Li₄MgN₂ (R3̄m)
functional: PET-OMat-S (machine-learned potential)
incompressibility: 62 GPa

Ga₅Al₂P₄As₃ (R3m)
functional: PET-OMAD-S (machine-learned potential)
incompressibility: 73 GPa

TiVSi₂ (Pmn2₁)
functional: DFT (PBEsol)
incompressibility: 172 GPa

Zn₂GeSiSb₄ (I4̄)
functional: PET-OMAD-S+D3(BJ) (machine-learned potential)
incompressibility: 57 GPa